According to PBEsol ΔSCF on r2SCAN+rVV10 geometries, a Cl atom (bonded to In; accepting an H bond from O) of intact adsorbed InCl3 on a-SiO2 (4.1 OH/nm²) (θ = 0.69 nm⁻²) (remark: not checked against measurements; one small patch, and a learned potential made the glass; the surface is metastable, as it has a lower form) has a Cl 2p3/2 core-electron binding energy shift (ΔCEBE) relative to Cl bound to In in an isolated InCl3 molecule of -1.00 eV. At the RPBE ΔSCF on r2SCAN+rVV10 geometries level, a Cl atom (bonded to 3 Ru of the surface; one of 2 alike) of the adsorbed product of the step MoCl4* → MoCl3* + Cl* (earlier: MoCl5 dissociates at its bond to Cl) on clean Ru(0001) (θ = 0.99 nm⁻²) (remark: not checked against measurements; the product may have lower forms) shows a ΔBE(Cl 2p3/2) vs. Cl bonded to H in HCl(g) (adsorbate-free surface work function Φ added) of -3.72 eV.